Computed values

Q: What does DFT-PBEsol give for MgBeZn2S4 (I-42m)?
A: The reciprocal of the direction-averaged inverse hole effective mass is 0.464 m0, the shear modulus (VRH average) is 33.69 GPa, the VRH Young's modulus is 88.18 GPa, the elastic stiffness constant C11 is 110.6 GPa and the elastic stiffness constant C12 is 62.93 GPa.

Q: What does MACE-MPA-0 (machine-learned potential) give for CaIn₃ (Pm3̄m, #221)?
A: The speed of sound (longitudinal, polycrystalline) is 2.997 km s⁻¹, the transverse acoustic velocity vT in polycrystalline form is 1.731 km s⁻¹ and the Debye temperature ΘD from the average sound velocity is 192.0 K.

Q: What does DFT-r2SCAN give for MgAg₂GeTe₄ (C2, #5)?
A: The E − E(I4̄2m ordering) is -10.92 meV/atom.

Task: estimate the DFT-PBEsol result for Mg6CuGa (Amm2) (+1.5% shear strain between [100] and [010]) (remark: doubtful: the k-mesh, or the interpolation on it, may be too coarse).
Answer: density of electronic states g(E) within roughly 0.2 eV on either side of the Fermi level 0.292 states/eV per atom

Q: What does DFT-r2SCAN give for Sc₂NbSbO₈ (Cmmm, #65)?
A: The transverse acoustic velocity vT in polycrystalline form is 4.419 km s⁻¹ and the Debye temperature ΘD from the average sound velocity is 642.4 K.

Task: estimate the DFT-HSE06 result for CuAsSe (P2₁/m, #11).
Answer: calculated electronic band gap 0.00 eV

Task: estimate the PBEsol+SOC result for USiS (P4/nmm, #129) (+2.4% biaxial strain parallel to (001), zero out-of-plane strain).
Answer: density of electronic states g(E) within roughly 0.2 eV on either side of the Fermi level 1.679 states/eV per atom, largest local spin magnetic moment μ_spin 1.301 μ_B and maximum on-site orbital magnetic moment (absolute value) 1.723 μ_B

Q: What does Stillinger-Weber (force field) give for CdZn₃Se₃Te (Imm2, #44)?
A: The atomic volume is 25.4 Å3/atom.